{"formula": "initially clean W(110) surface with Cl at a coverage of 3.5 × 10¹⁴ cm⁻²", "case": "recoil ejection of WCl from the surface, recoil of 12.74 eV along the outward normal given to the entire WCl group with the ligands it shares with neighbours, 10 W–W and 2 Cl–W surface bonds, W 1.91 Å beneath the top atom, cell area 0.85 nm², 0 K, one trajectory", "xc": "r²SCAN molecular dynamics", "magnetic moment enclosed by the atom-centred spheres of the WCl at a simulation time of 159.84 fs [Bohr magnetons]": 3.64, "magnetic moment enclosed by the atom-centred spheres of the WCl at a simulation time of 208.24 fs [Bohr magnetons]": 3.92, "magnetic moment enclosed by the atom-centred spheres of the WCl at a simulation time of 261.83 fs [Bohr magnetons]": 3.85}